Calculated properties

[r2SCAN meta-GGA] AlMnPt (P6_3/mmc): D_calc = 10.30 g cm⁻³, energy above the convex hull of competing phases = -19 meV per atom, atomization energy per atom = 5.00 eV atom⁻¹, total DOS at the Fermi energy = 0.31 per eV per atom
[r2SCAN+rVV10] InCrSe3 (R3m) (remark: the magnetic order is undecided): magnetization M = 0.6 μB/atom
[r2SCAN meta-GGA] C2Ni4U (P2_1/c): magnetization M = 0.2 μB/atom
[DFT (PBE)] FePTi (Pnma): atomic volume = 12 Å³ per atom
[r2SCANh] Na4Se4Si (Pnma): formation enthalpy = -1.2 eV atom⁻¹
[r2SCAN meta-GGA] AgPd2F6 (P42/mnm): formation enthalpy = -1.4 eV atom⁻¹
[HSEsol] wurtz-stannite CdLi2S4Si: calculated band gap = 3.9 eV [expt.: band gap 3.76 eV (orthorhombic)]
[r2SCAN meta-GGA] dolomite CaMg(CO3)2 (R-3): formation enthalpy = -2.3 eV atom⁻¹ [expt.: formation enthalpy -2326.3 kJ/mol (298.15 K)]